Calculated properties

## hexagonal tungsten disilicide (P6₂22), uniaxially strained by +2% along [0001], zero transverse strain
M06-2X results
calculated E_g: 2.62 eV
measured: WSi2 (hexagonal, P6222): band gap = 0.4 eV (film, thermal gap from intrinsic region above 800 K, metastable phase, sheet resistivity vs temperature)

## Ni₂Pt₃Fe (P1̄), P1̄-ordered
r²SCAN results
calculated E_g: 0.00 eV

## Ga₅As₂Sb₃ (I4̄m2), +2.4% uniaxial strain parallel to [110]
evGW0@r2SCAN results
calculated E_g: 0.82 eV

## Ga₂Co₂Lu (I4/mmm)
HSE results
calculated E_g: 0.00 eV

## NbSe₂ (niobium diselenide) (C2/m)
rev-vdW-DF2 results
calculated E_g: 0.00 eV
measured: NbSe2 (P63/mmc): band gap = 0 eV (a metal, no gap)

## InZnCuO₃ (P3m1)
HSE06+D3(BJ) results
calculated E_g: 0.00 eV

## Mn₄TaTi₃ (C2/m)
HISS results
calculated E_g: 0.00 eV

## Mg₂SrP₂ (I4/mmm), constrained to the BaMg₂P₂ lattice
HSE results
calculated E_g: 1.38 eV

## Nb₃TiSe₈ (P3̄m1)
DFT-LDA results
calculated E_g: 0.00 eV

## Zn₃PbSSe₃ (Pmm2), +1.5% uniaxial strain parallel to [010]
HSE results
calculated E_g: 1.43 eV

## SnVW₂S₈ (Imm2), biaxially strained by -0.75% in the (010) plane
r2SCAN+D3(BJ) results
calculated E_g: 0.00 eV

## BiInK₂Br₆ (R3)
DD-RSH-CAM results
calculated E_g: 2.43 eV